According to PET-OMat-S (machine-learned potential), MnGeS2 [C2/m] has a formation energy of -0.36 eV per atom.
At the PBEsol level, KAlHf2O6 [P4/mmm] shows a formation energy of -2.50 eV per atom.
At the SevenNet-0 (machine-learned potential) level, Sr2TiNbO6 [P4/mmm] shows a formation energy of -2.99 eV per atom.
At the PET-OMat-S (machine-learned potential) level, YPtGa [P-62m] shows a formation energy of -1.09 eV per atom.
At the PET-OMAD-S (machine-learned potential) level, Ti2ZrTa2Si5 [R3m] shows a formation energy of -0.41 eV per atom.
According to PET-OMat-S (machine-learned potential), Ni3GeSi2 [P21/m] has a formation energy of -0.36 eV per atom.
At the PBE level, Sr3As4 [Fdd2] shows a formation energy of -0.96 eV per atom.
According to PBEsol, AuCdGe8 [Cmmm] has a formation energy of 0.17 eV per atom.
According to PET-OMAD-S+D3(BJ) (machine-learned potential), In3P2As [Imm2] has a formation energy of -0.14 eV per atom.
At the r2SCAN+D3(BJ) level, GaNbTe4 [P2/m] (remark: doubtful: it includes the strain energy of another functional's geometry) shows a formation energy of -0.26 eV per atom.
According to MACE-MPA-0 (machine-learned potential), TiHfC2 [P4/mmm] has a formation energy of -0.89 eV per atom.
At the RPBE level, Rb3CrF6 [I4/mmm] (remark: doubtful: it includes the strain energy of another functional's geometry) shows a formation energy of -2.63 eV per atom.
According to MS2, MgY2S4 [P-6m2] (remark: doubtful: it includes the strain energy of another functional's geometry) has a formation energy of -1.85 eV per atom.
At the PBEsol level, BaSrF2I2 [R-3m] shows a formation energy of -2.67 eV per atom.
At the AM05 level, Pt5TlAs [P4/mmm] shows a formation energy of -0.14 eV per atom.
According to LAK, CeNiPdAl3 [P63/mmc] (remark: doubtful: it includes the strain energy of another functional's geometry) has a formation energy of -0.69 eV per atom.
According to PBE, RbKDy2S4 [C2/m] has a formation energy of -1.83 eV per atom.
At the r2SCAN+SOC level, ScAl2BN4 [P3m1] shows a formation energy of -1.23 eV per atom.
According to r2SCAN, TaCoCuAl [Pmm2] has a formation energy of 0.00 eV per atom.
According to PET-OMat-S (machine-learned potential), MoVC [P3m1] has a formation energy of -0.35 eV per atom.
At the r2SCAN+D4+SOC level, Zn2BiBr [R3m] shows a formation energy of -0.20 eV per atom.
At the r2SCAN+rVV10 level, La2TiRuO6 [P4/mmm] (remark: doubtful: it includes the strain energy of another functional's geometry) shows a formation energy of -3.02 eV per atom.
According to PBEsol, Zr4Ta4SiCN4 [C222] has a formation energy of -0.92 eV per atom.
At the MACE-MPA-0 (machine-learned potential) level, TiSiN2O [Cc] shows a formation energy of -1.74 eV per atom.
According to r2SCAN, Nb2AsP [P1] has a formation energy of -0.94 eV per atom.
According to r2SCAN, Al3Hf2C2N3 [Imm2] has a formation energy of -1.11 eV per atom.
At the revTPSS level, WMoN2 [P-3m1] (remark: doubtful: it includes the strain energy of another functional's geometry) shows a formation energy of -0.33 eV per atom.
At the revPBE level, PdNi3Ge2Si2 [Pm] shows a formation energy of -0.32 eV per atom.
According to SevenNet-0 (machine-learned potential), CeOS [F-43m] has a formation energy of -2.24 eV per atom.
At the PET-OMAD-S (machine-learned potential) level, HfTaNb4N6 [Pm] shows a formation energy of -1.42 eV per atom.
According to LDA, CoPdCuIn [F-43m] has a formation energy of -0.01 eV per atom.
At the PBEsol level, Ti2V2Si3Pd [Pmmm] shows a formation energy of -0.53 eV per atom.